Crystal & Symmetry & Case & Method & Mean lattice thermal conductivity at 300 K by the Boltzmann equation in a learned potential [W/(m K)] & Lattice thermal conductivity in its best direction at 300 K by the Boltzmann equation in a learned potential [W/(m K)] & Lattice thermal conductivity in its worst direction at 300 K by the Boltzmann equation in a learned potential [W/(m K)] & Ratio of the best direction's lattice thermal conductivity to the worst's at 300 K by the Boltzmann equation in a learned potential & Mean lattice thermal conductivity with one isotope of each element at 300 K by the Boltzmann equation in a learned potential [W/(m K)] & Mean width of the phonons, as a share of their frequency, at 300 K by the Boltzmann equation in a learned potential [%] \\
\hline
cubic perovskite CsCaF3 & Pm-3m & temperature: 300 & Boltzmann equation in PET-MAD, on a structure that the potential relaxed and DFT didn't & 3.24 & 3.24 & 3.24 & 1.00 & 3.26 & 4.0 \\
Bi₃LaCa₃ & R3c & temperature: 300 & Boltzmann equation in PET-MAD, on a structure that the potential relaxed and DFT didn't & 1.26 & 1.53 & 1.13 & 1.36 & 1.26 & 2.3 \\
SnNiCe & F-43m & temperature: 300 & Boltzmann equation in PET-OMat (on a structure that the potential relaxed and DFT didn't) & 5.00 & 5.00 & 5.00 & 1.00 & 5.10 & 1.6 \\
CuSm₂KSe₄ & Cmcm & temperature: 300 & Boltzmann equation in PET-OMat, on a structure that the potential relaxed and DFT didn't & 1.15 & 1.69 & 0.87 & 1.95 & 1.16 & 3.7 \\